crystal & symmetry & functional & remark & result & expt. \\
\hline
SmScSb & I4/mmm, no. 139 & r²SCAN & - & density 6.43 g/cm3; energy relative to competing phases 13 meV per atom; Fermi-level density of states 0.94 per eV per atom & - \\
Ca$_{3}$O(OH)$_{4}$ & P-3m1, no. 164 & r²SCAN+rVV10 & - & E$_{form}$ -2.24 eV per atom & - \\
AgHgI$_{3}$ & Cc, no. 9 & r²SCAN+rVV10 & - & shear elastic modulus 6 GPa; E 15 GPa & - \\
Li$_{2}$CdAl$_{2}$Te$_{5}$ & C2, no. 5 & HSEsol & - & E$_{form}$ -0.76 eV per atom & - \\
silver(I) telluride & I4$_{1}$32, no. 214 & PBE & - & E$_{form}$ 0.18 eV per atom & Ag2Te (P21/c): formation enthalpy -37.2 kJ/mol (298 K) \\
Pb$_{6}$Mg$_{2}$Ge$_{11}$O$_{30}$ & P3, no. 143 & r²SCAN+rVV10 & - & average volume per atom 12.8 Å³ per atom & - \\
Cs$_{3}$NiO$_{2}$(O$_{2}$)$_{2}$ & P-1, no. 2 & r²SCAN+U & the magnetic order is undecided & maximum local magnetic moment 0.78 μB; volume magnetization μ$_{0M}$ 0.10 T; min(E$_{non}$-FM) − E$_{FM}$ -3 meV per magnetic atom & - \\
RbClO4 & P4/nbm & r²SCAN & - & magnetic moment per atom 0.00 Bohr magnetons per atom & - \\